Simulation summary

DD-RSH-CAM predicts that Gd on Al's site in zinc-blende AlAs in F-43m has a closest gadolinium–arsenic distance, charge state +2 of 2.82 angstrom, an off-center displacement of Gd (charge state +2) of 1.04 angstrom, a closest gadolinium–arsenic distance, charge state 0 of 2.72 angstrom and an off-center displacement of Gd (charge state 0) of 0.20 angstrom.